| crystal | system | method | remark | excess thermal resistivity at 300 K [m K/kW] |
|---|---|---|---|---|
| β-trisilicon tetranitride | Se(N) defect, 2c (on the threefold axis) N site, charge -1, no free-carrier scattering, 1e20 defects/cm³, averaged over directions | r2SCAN + T-matrix and Boltzmann transport | this method missed its lab check on dopants that give free carriers; the defect's scattering is probably a little low; may not be converged in the phonon mesh; this method makes the pure crystal's conductivity far too high | 8.6 |